Computed values

compound & system & theory & remark & result \\
\hline
solid Ti(C11H19N2)3(C2H2N3) (C11H19N2 has SMILES CC(C)(C)c1cc(C(C)(C)C)[n-]n1, C2H2N3 has SMILES c1nc[n-]n1) & molecular solid crystallizing in P21/c, primitive cell containing 4 formula units & rev-vdW-DF2 & this method missed its lab check on differences between like compounds; this functional's sublimation energies depend on the pseudopotentials & energy of sublimation in the static-lattice approximation 181.9 kJ/mol; molar enthalpy of sublimation at T = 298 K, taken as the electronic sublimation energy minus 2RT 177.0 kJ/mol; negative of the intermolecular lattice energy 189.9 kJ/mol; negative of the monomer deformation energy in the crystal (−E_def) -7.9 kJ/mol \\
w-Ga₀.₆₇Sc₀.₃₃N(0001) capacitor (Ag(111) electrodes, shorted, V = 0) & single-domain ordered-alloy slab with 8 cation planes, minority cations forming zigzag chains, fcc silver strained to fit the slab, atomically abrupt interfaces & RPBE on r2SCAN+rVV10 geometries & the same calculation in r2SCAN+rVV10 missed its lab check; includes any change in the interface's bonding & electron barrier change ΔΦn upon polarization switching (away from the electrode minus toward it) 0.74 eV \\